DFT results

Al on N's site (2.4 Å into the monoclinic ZrO2(010) from the electrode's outer plane; nearest its centre are Al at 0.0 Å, O at 1.8 Å and O at 1.9 Å) in a stack of monoclinic ZrO2(010) sandwiched between TiN(001) electrodes was studied in PBEsol on r2SCAN geometries (remark: atoms' shifts narrowly missed their lab check; one small model of the interface; the stack has a lower, rebuilt form; includes a wider rearrangement of the stack; atoms move off their sites; the stack's own moments are left out), where its initial-state Zr 3d BE with the defect minus that without it, for one atom 3.4 Å from the defect center equals -0.36 eV, its initial-state O 1s BE with the defect minus that without it, for one atom 3.5 Å from the defect center equals -0.04 eV and its initial-state O 1s BE with the defect minus that without it, for one atom 3.6 Å from the defect center equals -0.05 eV.